Calculated properties

Compound & Method & Remark & Result \\
\hline
decomposition step of surface-bound cyclic CH(SiH3)CHCHCHCH to cyclic CH(SiH2)CHCHCHCH plus adsorbed H on Co/Si-terminated CoSi(100) & harmonic transition-state theory on RPBE//rev-vdW-DF2 & the barrier may be too low, as DFT didn't follow the whole path; it probably has a faster way to split & log10(kf/s⁻¹) at 200 °C 12.0; log10(kf/s⁻¹) at 300 °C 12.2; log10(kf/s⁻¹) at 400 °C 12.4; base-10 logarithm of the per-site reverse rate constant in s⁻¹ at 300 °C and unit coverages 9.6; log10 of the reaction probability per gas-surface collision at 300 °C -0.4 \\
the reaction SiCl3F* → SiCl2F* + Cl* on Si-terminated C54-TiSi2(111) & harmonic transition-state theory on optB88-vdW//rev-vdW-DF2 & the same calculation in rev-vdW-DF2 missed its lab check on barriers & log10(kf/s⁻¹) at 200 °C 4.4; log10(kf/s⁻¹) at 300 °C 5.8; log10(kf/s⁻¹) at 400 °C 6.8; base-10 logarithm of the per-site reverse rate constant in s⁻¹ at 300 °C and unit coverages 1.0; log10 of the reaction probability per gas-surface collision at 300 °C -6.5 \\
the reaction SiIOH* → OH* + SiI* on Si-terminated Mo3Si(110) & harmonic transition-state theory on r2SCAN+rVV10//rev-vdW-DF2 & the same calculation in rev-vdW-DF2 missed its lab check on barriers & log10(kf/s⁻¹) at 200 °C 6.4; log10(kf/s⁻¹) at 300 °C 7.4; log10(kf/s⁻¹) at 400 °C 8.1; base-10 logarithm of the per-site reverse rate constant in s⁻¹ at 300 °C and unit coverages 9.7 \\
the reaction CH3C(CH)CH3* → CH3C(CH)CH2* + H* on Cu(111) & harmonic transition-state theory on optB88-vdW//rev-vdW-DF2 & the same calculation in rev-vdW-DF2 missed its lab check on barriers & log10(kf/s⁻¹) at 200 °C 1.5; log10(kf/s⁻¹) at 300 °C 3.4; log10(kf/s⁻¹) at 400 °C 4.7; base-10 logarithm of the per-site reverse rate constant in s⁻¹ at 300 °C and unit coverages 7.3 \\
loss of one O atom from adsorbed MoO(CH2CHCH2) to the Mo(321) surface, leaving Mo(CH2CHCH2)* and O* & harmonic transition-state theory on rev-vdW-DF2 & this method missed its lab check on barriers & log10(kf/s⁻¹) at 200 °C 8.2; log10(kf/s⁻¹) at 300 °C 9.0; log10(kf/s⁻¹) at 400 °C 9.6; base-10 logarithm of the per-site reverse rate constant in s⁻¹ at 300 °C and unit coverages 7.6 \\
the reaction Ti(NH3)Br3* → Ti(NH3)Br2* + Br* on N/Ti-terminated TiN(100) & harmonic transition-state theory on rev-vdW-DF2 & this method missed its lab check on barriers & log10(kf/s⁻¹) at 200 °C 4.6; log10(kf/s⁻¹) at 300 °C 6.1; log10(kf/s⁻¹) at 400 °C 7.2; base-10 logarithm of the per-site reverse rate constant in s⁻¹ at 300 °C and unit coverages 11.3 \\
loss of one H atom from adsorbed HN(CH3)2 to the Ir(111) surface, leaving CH3NHCH2* and H* & harmonic transition-state theory on RPBE//rev-vdW-DF2 & - & log10(kf/s⁻¹) at 200 °C 4.2; log10(kf/s⁻¹) at 300 °C 5.7; log10(kf/s⁻¹) at 400 °C 6.7; base-10 logarithm of the per-site reverse rate constant in s⁻¹ at 300 °C and unit coverages 4.1; log10 of the reaction probability per gas-surface collision at 300 °C -7.8 \\
loss of one O atom from adsorbed O3 to the Ru(10-15) surface, leaving O2* and O* & harmonic transition-state theory on rev-vdW-DF2 & this method missed its lab check on barriers; it probably has a faster way to split; no saddle, as the path falls straight to the products; further bonds break past the saddle & log10(kf/s⁻¹) at 200 °C 10.1; log10(kf/s⁻¹) at 300 °C 10.5; log10(kf/s⁻¹) at 400 °C 10.7; base-10 logarithm of the per-site reverse rate constant in s⁻¹ at 300 °C and unit coverages -17.9; log10 of the reaction probability per gas-surface collision at 300 °C 0.0 \\